{"compound": "non-crystalline HfO₂ with 6.7 surface OH groups per square nanometer", "system": "trimethylgallium adsorbed, surface cell area 1.19 nm², p = 10 Pa", "method": "transition-state theory on rev-vdW-DF2//r2SCAN+rVV10", "remark": "not checked against measurements; one patch of a glass that a learned potential made", "log10(θ) at adsorption-desorption equilibrium for the intact molecule, 250 °C, reactions ignored": -6.2}
{"compound": "amorphous indium gallium zinc oxide with an atomic ratio of In:Ga:Zn = 1:3:2", "system": "O atom (bonded to 2 In, 1 Ga and 1 Zn at 1.94 to 2.37 Å), pristine structure from quench run 4", "method": "r²SCAN", "remark": "such values missed their lab check; a learned potential made the glass", "C_Q(¹⁷O) [MHz]": 4.63, "asymmetry ηQ of the quadrupole coupling tensor": 0.39}
{"compound": "third transition state in the aqueous cleavage of the Si-O bond of SiH(OH)2-OSiH3 (a cluster model of hydrogen silsesquioxane) by HF with H3O⁺", "system": "3 further explicit waters, etchant at 1 mol/L, its parts already together, associative path; at this point: Si-O breaks", "method": "B3LYP-D4/C-PCM", "d(Si–O) for the bond to the leaving group [angstrom]": 2.244, "imaginary frequency magnitude [1/cm]": 73}
{"compound": "amorphous Al₂O₃ with 7.2 × 10¹⁴ F atoms/cm²", "system": "reaction F* + HfCl4 → Cl* + HfFCl3, surface cell area 1.11 nm², p = 10 Pa", "method": "transition-state theory on rev-vdW-DF2//r2SCAN+rVV10", "remark": "this method missed its lab check on sticking probabilities; a higher saddle may lie on the way; a lower path may exist; includes a rearrangement of the surface; one patch of a glass that a learned potential made; other bonds change too; the saddle may be that of another motion; the slab has a lower form; with estimated vibrations", "log10(net TOF / s⁻¹) at 150 °C, without competing reactions": 3.3, "log10(net TOF / s⁻¹) at 250 °C, without competing reactions": 2.6, "log10(net TOF / s⁻¹) at 350 °C, without competing reactions": 2.0, "log10(net TOF / s⁻¹) at 450 °C, without competing reactions": 1.6}
{"compound": "diamond (Fd-3m) with B_C defects at a concentration of 2.8×10²¹ cm⁻³ (site fraction 1.56%)", "system": "periodic neutral impurities, r2SCAN lattice of the undoped host, spin-orbit coupling neglected", "method": "HSE06 on r2SCAN geometries", "remark": "this method missed its lab check", "plasma effective mass of holes (undoped host, rigid bands, same carrier density) [m₀]": 0.516, "unscreened plasmon energy of the undoped host at matched hole density in the rigid-band approximation (RBA) [eV]": 2.72}
{"compound": "clean Cu(111)", "system": "C atom (bonded to H and 2 C; one of 3 alike) of intact adsorbed pyridine, 1.14 nm⁻² coverage", "method": "PBEsol ΔSCF on r2SCAN+rVV10 geometries", "remark": "not checked against measurements; a charge-transfer final state, so the main line may lie higher", "core-level C 1s binding-energy shift (relative to C bonded to H and 2 C in gaseous pyridine, 1.39 and 1.39 Å from its heavy neighbours, after adding the adsorbate-free surface's work function) [eV]": -0.86}
{"compound": "NH₂/NH-terminated β-Si₃N₄(0001) (6.0 NH₂ nm⁻², 6.0 NH nm⁻²)", "system": "reaction N-Ta(NtBu)(NEt2)2* + NH3 → N-Ta(NtBu)(NH2)(NEt2)* + HNEt2 (co-reactant's ligand exchange; following N-H* + Ta(NtBu)(NEt2)3 → N-Ta(NtBu)(NEt2)2* + HNEt2; the grafted Ta is bonded to one NH of the surface), in-plane supercell area 1.50 nm²", "method": "r2SCAN+rVV10", "remark": "this method missed its lab check on barriers", "activation barrier from the adsorbed state [eV]": 1.04, "relative energy of the transition state (zero = separated reactants) [eV]": 0.46, "Ea,rev (from adsorbed products) [eV]": 0.38, "overall activation energy, largest rise from any state to a later one, with desorption included [eV]": 1.04}
{"compound": "the aqueous equilibrium [Zr(OH)4(H2O)2] + H3PO4 ⇌ [Zr(HPO4)(OH)2(H2O)3] + H2O", "system": "ligand, in any protonation state: phosphate", "method": "ωB97M-V/C-PCM//B3LYP-D4 with no outer waters", "remark": "not checked against measurements, and ωB97M-V/SMD's mean absolute error on binding constants is 8.1 log units", "decimal logarithm of the equilibrium constant K at 25 °C": 8.4}
{"compound": "Ga-substituted wurtzite Al₀.₆₇Sc₀.₃₃N (8.33% cation-site substitution)", "system": "ε = +1% (biaxial), (0001) film, Al₂₈Sc₁₆Ga₄N₄₈ SQS supercell, collective wurtzite-to-wurtzite inversion via the layered-hexagonal geometry", "method": "LDA", "half of the polarisation reversal 2P_s along the c-axis [μC/cm²]": 102.1}
{"compound": "Mo (molybdenum)", "space_group": "Im3̄m, #229", "system": "unsupported 0.73-nm-thick nanosheet with (111) faces, made, slab of 8 atomic layers, ordered Cl adlayer (5.8 atoms/nm²) on the top surface, 300 K, transport along [12̄1]", "method": "r²SCAN", "remark": "not checked against measurements", "ballistic conductance per unit width at E − EF = -0.2 eV [G₀/nm]": 5.69, "ballistic conductance per unit width at E − EF = -0.1 eV [G₀/nm]": 5.87, "ballistic conductance per unit width at E − EF = +0.1 eV [G₀/nm]": 5.00, "ballistic conductance per unit width at E − EF = +0.2 eV [G₀/nm]": 3.28}
{"compound": "the reaction CCHCHCCHC* → CHCCHCHC* + C* on Ru(10-11)", "method": "optB88-vdW//rev-vdW-DF2", "remark": "not checked against measurements", "reaction energy for separately adsorbed reactants and products [eV]": 0.00}
{"compound": "WSi₂ (tungsten silicide)", "space_group": "I4/mmm, #139", "system": "Co diffusion via vacancies, occupying the W lattice site, associated with a missing W atom", "method": "optB86b-vdW on r2SCAN geometries", "remark": "the same calculation in r2SCAN missed its lab check; may not be converged with the cell's size; an upper bound", "Q at fixed vacancy concentration [eV]": 5.93}